Computed values

[HSE06 hybrid DFT] titanium dioxide-B: calculated band gap = 4.38 eV [expt.: band gap = 3.0 eV (TiO2 (B), n-type)]
[HSE06 hybrid DFT] Al2S2Se in Cc: calculated band gap = 3.15 eV
[DD-r2SCANH with spin-orbit coupling] Li3Cu2In5O10 in R-3m: calculated band gap = 2.64 eV
[r2SCAN+rVV10] AsI2La2 in P-3m1: calculated band gap = 0.00 eV
[HSE06 hybrid DFT] PtSO4 (platinum(II) sulfate) in C2/c: calculated band gap = 3.66 eV
[HSE06 hybrid DFT] Br6KV in R-3: calculated band gap = 1.19 eV
[HSE06 hybrid DFT] SbSCl (antimony sulfochloride) in P2_1/m: calculated band gap = 2.26 eV
[HSE06 hybrid DFT] SnPO3F in P-3: calculated band gap = 3.78 eV
[HSE06 hybrid DFT] BaUO4 (barium uranate) in R-3m: calculated band gap = 3.37 eV
[HSE06 hybrid DFT] CaAgCl3 in R-3c: calculated band gap = 4.96 eV
[DD-r2SCANH with spin-orbit coupling] LaTeCl in P4/nmm: calculated band gap = 1.27 eV
[HSE06 hybrid DFT] LiO4SbZn in Imma: calculated band gap = 3.36 eV